r2SCAN+U+rVV10 predicts that Fe$_{2}$I$_{8}$KPd [P$\bar{1}$] has a mean Bader atomic volume of potassium of 23.9 Å³, a mean Bader atomic volume of iron of 15.9 Å³, a mean Bader atomic volume of palladium of 17.6 Å³ and a mean Bader atomic volume of iodine of 45.5 Å³.
r2SCAN+rVV10 gives Cl$_{6}$PbSr$_{2}$ [P4$_{2}$/mnm] a mean Bader atomic volume of strontium of 19.1 Å³, a mean Bader atomic volume of lead of 24.5 Å³ and a mean Bader atomic volume of chlorine of 37.6 Å³.
DFT (r2SCAN) predicts that Ag$_{2}$F$_{5}$Zn [Cmcm] has a mean Bader atomic volume of silver of 18.0 Å³, a mean Bader atomic volume of zinc of 9.0 Å³ and a mean Bader atomic volume of fluorine of 14.5 Å³.
DFT (r2SCAN) gives Mg$_{14}$SnZn [P$\bar{6}$m2] a mean Bader atomic volume of magnesium of 12.7 Å³, a mean Bader atomic volume of zinc of 42.4 Å³ and a mean Bader atomic volume of tin of 55.6 Å³.
DFT (r2SCAN) predicts that Ba$_{2}$InPt$_{4}$Sn$_{3}$ [P$\bar{4}$m2] has a mean Bader atomic volume of barium of 25.4 Å³, a mean Bader atomic volume of platinum of 27.1 Å³, a mean Bader atomic volume of indium of 20.1 Å³ and a mean Bader atomic volume of tin of 21.2 Å³.
DFT (r2SCAN) gives FeSn$_{4}$Y$_{2}$ [Amm2] a mean Bader atomic volume of yttrium of 17.8 Å³, a mean Bader atomic volume of iron of 16.0 Å³ and a mean Bader atomic volume of tin of 29.9 Å³.
DFT (r2SCAN) gives Ba$_{2}$CaPdSr [P4/mmm] a mean Bader atomic volume of barium of 40.1 Å³, a mean Bader atomic volume of strontium of 69.1 Å³, a mean Bader atomic volume of calcium of 36.3 Å³ and a mean Bader atomic volume of palladium of 50.2 Å³.
DFT (r2SCAN) gives HfPt2Ga2 [Pmmn] a mean Bader atomic volume of hafnium of 13.2 Å³, a mean Bader atomic volume of platinum of 23.4 Å³ and a mean Bader atomic volume of gallium of 14.6 Å³.